Simulation summary

With mBEEF, we obtain for BaSrLaCa3 (space group I4/mmm, no. 139) a calculated bandgap of 0.00 eV.

With DFT (LDA), we obtain for Li2MgZn (space group Fm-3m, no. 225) a DOS within ~0.2 eV of E_F of 0.343 states/eV per atom and an average electron speed at the Fermi level of 9.457 10⁵ m/s.

Calculations on InSeF (space group P63mc) with SevenNet-0 (machine-learned potential) yield a formation energy of -1.27 eV atom⁻¹.

Calculations on Mg2Zn3O5 (space group I-4m2, no. 119) with DFT (LDA) yield a hole effective mass m_h* harmonically averaged over directions of 0.877 m0.

With DFT-r2SCAN, we obtain for LaRu2P2 (space group I4/mmm, no. 139) (remark: doubtful) a formation energy of -1.16 eV atom⁻¹.

Calculations on Nb2FePtSn2 (space group I-42d, no. 122) ((100) in-plane biaxial strain of +1.5%) with DFT-PBEsol yield an elastic strain energy of 7.282 meV atom⁻¹ and a direction-averaged in-plane stress σ_ip (positive for tension) of 4.131 GPa.

Calculations on CdMnTe2 (space group Pmm2, no. 25) with PBE0 (remark: not the ground state) yield a maximum spin magnetic moment on a single atom of 4.692 μB.

With DFT-r2SCAN, we obtain for Mg2Cd2ZnTe5 (space group R3m, no. 160) (under +3.38% shear between [0001] and [1-100]) a calculated minimum direct band gap of 1.550 eV.

With SevenNet-0 (machine-learned potential), we obtain for SrCaAu2Sn2 (space group P-3m1, no. 164) a bulk elastic modulus of 50 GPa.

With OFR2, we obtain for ZrNi5As (space group P4/mmm, no. 123) a DOS within ~0.2 eV of E_F of 0.477 states/eV per atom.

Calculations on NaBaHgSb (space group F-43m) with DFT-PBEsol (remark: doubtful) yield an ε_∞ (isotropic average) of 21.36 and a directionally averaged long-wavelength refractive index of 4.621.

Calculations on HfRh2Ni (space group P4/mmm, no. 123) with DFT-PBEsol yield a bulk elastic modulus of 230 GPa.